HSE06 (VASP, on relaxed structures) predicts that Si migration along the Si⁰–Si²⁺–O path at the Si(001)/SiO2 interface (model A, entry 35, Si–Si = 2.37 Å, ∠Si–O–Si = 142°) has a formation energy relative to the atom in crystalline Si of 4.22 eV.

HSE06 predicts that O migrating along the Si⁰–Si³⁺–O path at the Si(111)/SiO2 interface (model E, entry 33, Si–Si = 2.43 Å, Si–O–Si = 131°) has a formation energy relative to the atom in crystalline Si of -2.01 eV, an energy change in the hop of 6.56 eV and a migration barrier of 7.20 eV.

HSE06 (VASP, on a learned potential's structure, spin orbit: False) gives Ge moving along the O-Si⁴⁺-O linkage at the (110) Si/SiO2 boundary strained by +4.0% (structure D, around site 8, 127° and 136° Si-O-Si bridges) a formation energy relative to the atom in crystalline Si of 4.51 eV.

HSE06 gives the Pt atom migrating along the Si(II)–O–Si(IV) linkage (across 30, 163° Si–O–Si angle) in model D of the interface between Si(110) and SiO2 strained by +0.5% a formation energy relative to the atom in crystalline Si of 2.25 eV and a migration barrier of 0.6 eV.